Computed values

r²SCAN-D4/SMD//B3LYP-D4 run on solution-phase reaction H2O + SiF(OH)(OSiH3)2 → SiH3(OH) + SiF(OH)2(OSiH3) (solvent: water), purely implicit solvation in pure water, undissociated molecules at 1 M (remark: checked against only a few measurements) finished: Gibbs energy of reaction at 25 °C = 3.2 kJ/mol
LDA run on anatase-type TiO2 with Ti-site co-doping by 2 Ga and 2 Sb per 8 formula units, lowest in energy of the arrangements tried, relaxed to σij = 0, P2 space group, ideal anatase frame with a ≤ b, one domain, fixed-strain response at 0 K (remark: the same calculation in r2SCAN+rVV10 missed its lab check) finished: lowest principal static permittivity = 13.5, middle principal static permittivity = 18.3, highest principal static permittivity = 25.0
HSE06 (partly with r²SCAN force constants) + T-matrix and Boltzmann transport run on B1 MgO, Co_Mg center, charge-neutral, N↑ − N↓ = 3 (remark: the same calculation in r2SCAN missed its lab check; leaves out scattering by the defect's spin or reorientation) finished: lattice thermal conductivity at 300 K (1e17 defects/cm³) = 54.8 W/(m K), lattice thermal conductivity at 300 K (1e18 defects/cm³) = 54.7 W/(m K), lattice thermal conductivity at 300 K (1e19 defects/cm³) = 53.5 W/(m K), lattice thermal conductivity at 300 K (1e20 defects/cm³) = 46.1 W/(m K), lattice thermal conductivity at 300 K (1e21 defects/cm³) = 27.9 W/(m K)
r2SCAN run on amorphous In-Ga-Zn oxide (In:Ga:Zn = 1:3:2), O atom (neighbours Ga at 1.87 Å (which has 3 O), Ga at 2.00 Å (5 O), Ga at 2.01 Å (5 O), In at 2.42 Å (6 O); 2.38 Å from the defect) at an O vacancy holding one H (charge +1; as H on metal; the missing O was bonded to 3 Ga; nearest metals Ga at 1.7 Å, Ga at 2.0 Å, Ga at 2.2 Å, Ga at 3.5 Å and Ga at 3.5 Å) (remark: such values missed their lab check; a learned potential made the glass) finished: quadrupole coupling C_Q of ¹⁷O = 3.53 MHz, field-gradient asymmetry η = 0.83
PBEsol on r²SCAN+rVV10 geometries run on slab model of the orthorhombic Pca21 HfO2 (011) surface (free-standing, 8 cation layers), polar axis ∥ c, 3 O removed and 3 NH put in instead at each surface of a 37 Å² cell (remark: not checked against measurements; sensitive to the arrangement of H) finished: vacuum level at the polarization's positive face minus that at its negative face = -1.19 eV
B2GP-PLYP-D3(BJ)//ωB97X-D3(BJ) run on gaseous AsH2(OEt), name: ethoxyarsine (remark: not checked against measurements) finished: vertical ionization energy = 10.08 eV, adiabatic ionization energy = 8.98 eV
harmonic transition-state theory on r²SCAN+rVV10//rev-vdW-DF2 run on the reaction CHCC* → CH* + C2* on Ni-terminated δ-Ni2Si(100) (axes b < a < c) (remark: the same calculation in rev-vdW-DF2 missed its lab check on barriers) finished: log10 of the forward rate constant in s⁻¹ (200 °C) = -2.5, log10 of the forward rate constant in s⁻¹ (300 °C) = 0.2, log10 of the forward rate constant in s⁻¹ (400 °C) = 2.1, log10 of the backward rate constant in s⁻¹ (300 °C, per site at unit coverages) = 4.1
HSE06-D3(BJ)//r²SCAN+rVV10 with a CCSD(T) cluster correction run on α-cristobalite SiO2(101) with 4.9 single silanols per nm², reaction O-SiH2I* + NH2 → O-SiHI* + NH3 (hydrogen abstraction by a radical; following O-H* + SiH2I2 → O-SiH2I* + HI; the grafted Si is bonded to one O of the surface), 1.63 nm² cell (remark: not checked against measurements; no other adsorption site was searched) finished: adsorption energy before reaction (negative if bound) = -0.58 eV
optB88-vdW//rev-vdW-DF2 run on the reaction CNH* → CN* + H* on Ru(0001) (remark: not checked against measurements) finished: reaction energy (each species adsorbed separately) = -0.18 eV
harmonic transition-state theory on optB88-vdW//rev-vdW-DF2 run on surface reaction CH2CCH2* → CH2CCH* + H* on the Si-terminated MnP-type RhSi(011) surface (axes b < a < c) (remark: the same calculation in rev-vdW-DF2 missed its lab check on barriers) finished: log10 of the forward rate constant in s⁻¹ (200 °C) = 2.0, log10 of the forward rate constant in s⁻¹ (300 °C) = 4.0, log10 of the forward rate constant in s⁻¹ (400 °C) = 5.4, log10 of the backward rate constant in s⁻¹ (300 °C, per site at unit coverages) = 6.8, log10 of the reaction probability per collision from the gas (300 °C) = 0.0
r2SCAN run on melt-quenched amorphous InGaZnO4 (quench rate 270 K/ps), interstitial H (charge 0; as H on metal; nearest metals Zn at 1.7 Å, Zn at 1.7 Å, Zn at 2.6 Å, Zn at 2.7 Å and Zn at 3.0 Å) (remark: not checked against measurements; a learned potential made the glass; this form is never the stable one in HSE06) finished: standard deviation of the whole ESR pattern from In, Ga and H hyperfine splittings = 9.9 mT, standard deviation of the whole ESR pattern from In, Ga and H hyperfine splittings (without the nucleus that adds most) = 3.1 mT, participation ratio of the spin (as a share of a cell of about 170 atoms) = 0.048
r²SCAN ΔSCF on r²SCAN+rVV10 geometries run on clean C54-TiSi2(001) slab, Cl atom (in Cl2Si2; bonded to Si; one of 2 alike) of reacted Si2Cl6 (split into Cl2Si2 (on Si and Ti), 3 × Cl (on Ti) and Cl (on Si and Ti)), θ = 0.64 nm⁻² (remark: not checked against measurements; the thin slab distorts; the surface is metastable, as it has a lower form; other products may be lower) finished: core-level Cl 2p3/2 binding-energy shift (relative to Cl bonded to Si in gaseous Si2Cl6, after adding the adsorbate-free surface's work function) = -3.90 eV, initial-state part of the Cl 2p3/2 shift (relative to Cl bonded to Si in gaseous Si2Cl6, after adding the adsorbate-free surface's work function) = -1.56 eV, final-state (screening) part of the Cl 2p3/2 shift (relative to Cl bonded to Si in gaseous Si2Cl6, after adding the adsorbate-free surface's work function) = -2.34 eV